- titanium aluminide (TiAl) [Pmma, No. 51]: r2SCAN ρλ along the worst axis 26.2 ×10⁻¹⁶ Ω m²
- AgPt₂Ca₅ [I4/mcm, No. 140]: r2SCAN ρλ along the worst axis 23.9 ×10⁻¹⁶ Ω m²
- AlMn₄SiC₂ [P-6m2, No. 187]: r2SCAN ρλ along the worst axis 30.2 ×10⁻¹⁶ Ω m²
- YMg7 [P-6m2]: r2SCAN ρλ along the worst axis 16.5 ×10⁻¹⁶ Ω m²
- AlMnPt₂ [I4/mmm, No. 139]: r2SCAN ρλ along the worst axis 46.5 ×10⁻¹⁶ Ω m²
- Ag5In6 [C2/m]: r2SCAN ρλ along the worst axis 14.9 ×10⁻¹⁶ Ω m²
- Co2PtSi4 [R-3m]: r2SCAN ρλ along the worst axis 18.6 ×10⁻¹⁶ Ω m²
- Pt₃YP [P4mm, No. 99]: r2SCAN ρλ along the worst axis 16.8 ×10⁻¹⁶ Ω m²
- AuFeNb₂ [P4/mmm, No. 123]: r2SCAN ρλ along the worst axis 14.0 ×10⁻¹⁶ Ω m²
- IrEuSi₃ [I4mm, No. 107]: r2SCAN ρλ along the worst axis 31.5 ×10⁻¹⁶ Ω m²
- NiCaGe [C2/m, No. 12]: r2SCAN ρλ along the worst axis 29.0 ×10⁻¹⁶ Ω m²
- ZnAg₇Ca₂ [P-4m2, No. 115]: r2SCAN ρλ along the worst axis 16.6 ×10⁻¹⁶ Ω m²
- GaZn₅Ba₆ [Cmmm, No. 65]: r2SCAN ρλ along the worst axis 24.6 ×10⁻¹⁶ Ω m²
- CaMg2Al [Cmcm]: r2SCAN ρλ along the worst axis 19.3 ×10⁻¹⁶ Ω m²
- ZnPd₇Ca₂P₃ [I-4m2, No. 119]: r2SCAN ρλ along the worst axis 135 ×10⁻¹⁶ Ω m²
- SnPd₃Sr₄ [Pmm2, No. 25]: r2SCAN ρλ along the worst axis 70.3 ×10⁻¹⁶ Ω m²
- Rh₄CaAs₂ [P4₂/mnm, No. 136]: r2SCAN ρλ along the worst axis 25.7 ×10⁻¹⁶ Ω m²
- AlMgSc₃ [Cmcm, No. 63]: r2SCAN ρλ along the worst axis 26.5 ×10⁻¹⁶ Ω m², transport spin polarization -10 %
- TaNb6Mo3 [P21/m]: r2SCAN ρλ along the worst axis 8.73 ×10⁻¹⁶ Ω m²
- Sn₂PdZr₆ [P-62m, No. 189]: r2SCAN ρλ along the worst axis 39.4 ×10⁻¹⁶ Ω m²
- Ti₆C₂ON₃ [C2/m, No. 12]: r2SCAN ρλ along the worst axis 27.6 ×10⁻¹⁶ Ω m²
- Ga₂Au₅Ca [Immm, No. 71]: r2SCAN ρλ along the worst axis 15.8 ×10⁻¹⁶ Ω m²
- Cu₂Zr [Cmcm, No. 63]: r2SCAN ρλ along the worst axis 86.3 ×10⁻¹⁶ Ω m²
- VTa₂B₄ [Immm, No. 71]: r2SCAN ρλ along the worst axis 13.0 ×10⁻¹⁶ Ω m², transport spin polarization -3 %
- PtLa₂Ge [P2₁/m, No. 11]: r2SCAN ρλ along the worst axis 99.0 ×10⁻¹⁶ Ω m²
- YBa₂Se₃ [C2/m, No. 12]: r²SCAN+rVV10 ρλ along the worst axis 34.0 ×10⁻¹⁶ Ω m²
- AlCu₄Zr₅ [P4/mmm, No. 123]: r2SCAN ρλ along the worst axis 22.8 ×10⁻¹⁶ Ω m², transport spin polarization -21 %
- GaSc [I4₁/amd, No. 141]: r2SCAN ρλ along the worst axis 30.3 ×10⁻¹⁶ Ω m²
- AuCoNb [Cmcm, No. 63]: r2SCAN ρλ along the worst axis 34.7 ×10⁻¹⁶ Ω m²
- 3R-NbSe2 [R3m]: r²SCAN+rVV10 ρλ along the worst axis 162 ×10⁻¹⁶ Ω m², transport spin polarization 29 %
- Ir₃NpCa₂ [R-3m, No. 166]: r2SCAN ρλ along the worst axis 22.1 ×10⁻¹⁶ Ω m², transport spin polarization -22 %
- Pd6Au5Ga [Immm]: r2SCAN ρλ along the worst axis 15.0 ×10⁻¹⁶ Ω m²